Crystal & Symmetry & System & Method & Remark & Formation energy [eV] \\
\hline
carbon & #69 & neutral hydrogen in an interstitial position (H(i)), 24-atom host supercell, chemical potentials taken from the elemental phases & LDA & doubtful: it includes the strain energy of another functional's geometry & 1.3 \\
LaMg4Ba & #216 & neutral lanthanum vacancy defect (v(La)), 24-atom host supercell, chemical potentials taken from the elemental phases & PET-MAD-S 1.6 (machine-learned potential) & - & 1.3 \\
AlInZn3O6 & #160 & neutral oxygen self-interstitial (O(i)), 33-atom host supercell, chemical potentials taken from the elemental phases & GGA-PBEsol & - & 1.7 \\
ordered WS0.25Se1.75 & #156 & neutral tungsten vacancy defect (v(W)) (site 1 of 4), 36-atom host supercell, chemical potentials taken from the elemental phases & PBE+D3(BJ) & doubtful & 4.9 \\
ordered Hf0.5Ti0.5C & #166 & neutral titanium on the hafnium site (Ti(Hf)), 28-atom host supercell, chemical potentials taken from the elemental phases & revPBE & doubtful: it includes the strain energy of another functional's geometry & -0.2 \\
ordered TiSi0.5Ge0.5 & #10 & neutral germanium on the titanium site (Ge(Ti)), +1.5% biaxial strain in the (001) plane of the ordered structure, 24-atom supercell, referenced to the pure elements & GGA-PBEsol & - & 1.6 \\
MgZn3O4 & Cm & neutral Mg vacancy (site 1 of 2), 32-atom cell, from the pure elements & GGA-PBE & - & 7.8 \\
O1-nickel dioxide & #164 & neutral nickel vacancy defect (v(Ni)), 27-atom host supercell, Ni-rich regime & r²SCAN+rVV10 & - & 7.5 \\